Computed values

crystal	space group	case	theory	remark	result
monoclinic NbBiSe4	P2/m	biaxial ε∥ = +1.5%, (100) plane	PBE+D3(BJ)	-	longest Nb bond length in the first coordination shell 2.640 Å; lattice strain Δd/d0 of the (100) planes -1.062 %
monoclinic GaInAs2	C2	C2 ordering	PBEsol+D3(BJ)	doubtful: it includes the strain energy of another functional's geometry	enthalpy of formation -0.2 eV/atom
tetragonal InBN2	P-4m2	-	PBEsol	-	softest optical mode frequency at q = 0 (negative if unstable) 244.5 cm-1
WSSe	-	2D form	revPBE	-	calculated electronic band gap 1.6 eV